| crystal | space group | case | functional | computed minimum vertical band gap [eV] |
|---|---|---|---|---|
| MgAl2S2Se2 | R-3m | -0.8% biaxial strain in the (0001) plane | LDA | 2.143 |
| Na6SbBi | P-6m2 | - | r2SCAN | 0.523 |